We ran HSE06 on Al on Zr's site next to Ga on Hf's site in HfZrO4 (Pc) (polar orthorhombic phase, Hf and Zr in alternate (001) planes, charge -1, spin 1/2, about C1 symmetry, nucleus: O with 2 Zr at 2.01 to 2.24 Å and 1 Hf at 2.13 Å, 2.63 Å from the atom with the most spin) (remark: this charge is never the stable one) and found that its atomic p spin population ρ_p (PAW sphere) is 0.049 electrons.

We ran HSE06 on the silicon–chlorine complex (Si_Al–Cl_O) in α-aluminum(III) oxide (charge +1, spin 1/2, about C1 symmetry, nucleus: O with 3 Al at 1.80 to 1.94 Å, 2.42 Å from the atom with the most spin) (remark: this charge is never the stable one) and found that its atomic p spin population ρ_p (PAW sphere) is 0.049 electrons.

When the copper–barium complex (Cuᵢ–Ba_Hf) in m-hafnium(IV) oxide (charge +1, spin 1, about C1 symmetry, nucleus: O with 1 O at 2.04 Å and 4 Hf at 2.14 to 2.75 Å, 4.88 Å from the atom with the most spin) is calculated with HSE06, the atomic p spin population ρ_p (PAW sphere) is 0.443 electrons.

When Ru on Zr's site in monoclinic ZrO2 (P21/c) (charge +1, spin 3/2, about C1 symmetry, nucleus: O with 1 Ru at 1.87 Å and 2 Zr at 2.15 to 2.23 Å, 1.87 Å from the atom with the most spin) is calculated with HSE06, the atomic p spin population ρ_p (PAW sphere) is 0.155 electrons.

When Zn on Sn's site in rutile SnO2 (P42/mnm) (charge +2, spin 2, about C2v symmetry, nucleus: O with 2 Sn at 2.16 Å and 1 Zn at 2.33 Å, with the most spin, mean of 2 alike) is calculated with HSE06 (remark: a lower, rearranged state exists), the atomic p spin population ρ_p (PAW sphere) is 0.736 electrons.

When the silicon–aluminum complex (Si_B–Al_B) in h-boron nitride (at the measured lattice, charge 0, spin 1/2, about C1 symmetry, nucleus: N with 2 B at 1.42 to 1.44 Å and 1 Si at 1.70 Å, 1.7 Å from the atom with the most spin) is calculated with HSE06, the atomic p spin population ρ_p (PAW sphere) is 0.032 electrons.

When the lithium–germanium complex (Liᵢ–Ge_Si) in alpha-quartz silicon(IV) oxide (charge 0, spin 1/2, about C1 symmetry, nucleus: O with 1 Si at 1.61 Å, 1 Li at 1.87 Å and 1 Ge at 1.88 Å, 1.88 Å from the atom with the most spin) is calculated with HSE06 (remark: this charge is never the stable one), the atomic p spin population ρ_p (PAW sphere) is 0.007 electrons.

When Li on Ga's site next to interstitial F in wurtzite GaN (P63mc) (charge -2, spin 1/2, about Cs symmetry, nucleus: N with 3 Ga at 1.88 to 1.93 Å, with the most spin) is calculated with HSE06, the atomic p spin population ρ_p (PAW sphere) is 0.547 electrons.

When Hf on Ga's site next to a vacancy of Ga in β-Ga2O3 (C2/m) (charge -1, spin 1/2, on the Ga site with 4 O at a mean 1.84 Å and the Ga site with 4 O at a mean 1.84 Å, about Cs symmetry, nucleus: O with 3 Ga at 1.86 to 2.04 Å, 2.73 Å from the atom with the most spin, mean of 2 alike) is calculated with HSE06 (remark: this charge is never the stable one), the atomic p spin population ρ_p (PAW sphere) is 0.024 electrons.